| compound | symmetry | method | volume per atom [Å³ per atom] |
|---|---|---|---|
| Y5CS5 | C2/m | r2SCAN+SOC | 22.1 |
| Cu3Au2Sn | C2 | PBEsol | 15.0 |
| monoclinic YInGa2Al2N6 | C2 | SevenNet-l3i5+D3(BJ) (machine-learned potential) | 12.8 |
| rhombohedral Zr4SO3H4Br4 | R3m | SevenNet-l3i5+D3(BJ) (machine-learned potential) | 16.6 |
| CaTi2Ga4 | I4/mmm | r²SCAN | 17.7 |
| orthorhombic Ru2Co2NiAl5 | Amm2 | r²SCAN | 12.3 |
| monoclinic BaTeSe2 | C2/c | PBEsol | 29.6 |
| Sr2Cu2BiSb | C2/m | HSE06 | 27.1 |
| hexagonal FePt2 | P-62m | EAM (force field) | 13.3 |
| orthorhombic La2BiSbO4Te2 | Amm2 | HSE06 | 20.6 |
| monoclinic Hf3ZrS2Se6 | Pm | HSE06+D3 | 25.1 |
| La2CuSi | R3m | PBEsol | 22.1 |
| Na2CdBr4 | Cmmm | PET-OMAD-S (machine-learned potential) | 29.2 |
| CsRbIn2Br4 | C2 | optPBE-vdW | 42.0 |
| monoclinic Y2Au2Zn3 | C2/m | HSE06 | 19.9 |
| rhombohedral Na2PbGeCl6 | R3 | PBEsol | 26.8 |
| Co3Ni2 | R-3m | EAM (force field) | 11.1 |
| rhombohedral KCaBr3 | R-3 | HSE06 | 37.1 |
| orthorhombic Cs2LiSb | Cmcm | HSE06 | 44.0 |
| hexagonal HfNbCSn | P6_3mc | r²SCAN | 16.5 |
| monoclinic Nb3Al8 | C2/m | PBEsol | 15.8 |
| orthorhombic ZrFe2OsB2 | Cmmm | PBEsol | 11.1 |
| rhombohedral TiSiC2 | R3m | r²SCAN | 11.7 |
| monoclinic Sc6AsS5 | C2/m | PET-MAD-S 1.6 (machine-learned potential) | 18.2 |